First-principles data

We ran r²SCAN on Gd₂Ni₃Si₅ in Ibam and found that its shortest Ni–Si bond length is 2.29 angstrom and its shortest Gd–Si bond length is 2.87 angstrom.
We ran r²SCAN on V₂Cr₆Mn in C2/m and found that its minimum Cr–Cr interatomic distance is 2.55 angstrom, its shortest V–Cr bond length is 2.55 angstrom and its shortest V–Mn bond length is 2.55 angstrom.
When Zn₃AsBr₃ in Pm is calculated with r2SCAN+rVV10, the shortest Zn–As bond length is 2.34 angstrom and the shortest Zn–Br bond length is 2.43 angstrom.
We ran r2SCAN+rVV10 on UCl₃·7H₂O in P1̄ and found that its shortest O–H bond length is 0.97 angstrom, its shortest H–Cl bond length is 2.03 angstrom and its shortest U–O bond length is 2.51 angstrom.
We ran r2SCAN+rVV10 on K₃USn₂Se₆ in C2/m and found that its shortest U–Se bond length is 2.78 angstrom, its shortest Sn–Se bond length is 2.99 angstrom and its shortest K–Se bond length is 3.24 angstrom.
When TiVW in P4/nmm is calculated with r²SCAN, the shortest V–W bond length is 2.63 angstrom and the shortest Ti–W bond length is 2.72 angstrom.
We ran r²SCAN on Li₂SbBS₄ in Pmn2₁ and found that its shortest B–S bond length is 1.91 angstrom, its shortest Li–S bond length is 2.43 angstrom and its shortest Sb–S bond length is 2.46 angstrom.
When CaMnF₅ in P2₁/c is calculated with r2SCAN+U, the shortest Mn–F bond length is 1.83 angstrom and the shortest Ca–F bond length is 2.22 angstrom.